Calculated properties

When HfO<sub>2</sub> in Pbcn, #60 is calculated with r2SCAN shifted to the HSE06 gap, the onset of direct absorption at 1 per μm is 6.38 eV, the calculated onset above band gap is 0.46 eV, the onset of direct absorption at 10 per μm is 6.73 eV, the direct absorption at 589 nm is 0.00 per μm and the efficiency of an ideal solar cell 0.5 μm thick by direct absorption is 0.0 %. We ran r2SCAN+rVV10 on C<sub>8</sub>H<sub>5</sub>BrO<sub>3</sub> in P2<sub>1</sub>/c, #14 and found that its energy above hull is 284 meV/atom, its cohesive energy is 5.18 eV/atom and its density is 2.11 g/cm³. We ran r2SCAN+rVV10 shifted to the HSE06 gap on NbTeI<sub>3</sub> in P2/c, #13 and found that its refractive index at long wavelengths is 2.86, its electronic permittivity is 8.16, its refractive index at 589 nm is 3.38, its birefringence at long wavelengths is 0.306, its birefringence at 589 nm is 0.604 and its onset of direct absorption at 1 per μm is 1.43 eV. We ran r²SCAN on MgHf2Au6 in C2/m and found that its permittivity at 633 nm (ε1) is 4.1 and its permittivity at 633 nm (ε2) is 17. When ZrSnO<sub>4</sub> in I4<sub>1</sub>/a, #88 is calculated with r²SCAN, the formation energy is -2.72 eV per atom. We ran r²SCAN on Ti<sub>3</sub>Mo<sub>3</sub>Ga<sub>2</sub> in R32, #155 and found that its quadrupole coupling size (Mo) is 7.41 MHz, its highest NQR line (Mo) is 2.20 MHz, its field gradient Vzz (Ga) is 1.00 ×10²¹ V/m², its field gradient's asymmetry (Ga) is 0.00, its quadrupole coupling size (Ga) is 4.13 MHz and its highest NQR line (Ga) is 2.07 MHz. When HfTiSnC in P6<sub>3</sub>mc, #186 is calculated with r²SCAN, the mean interband ε2 from 800 to 2500 nm is 24. We ran r2SCAN+U on CoSi(BO3)2 in R-3 and found that its site moments (Co) is 2.66 μB.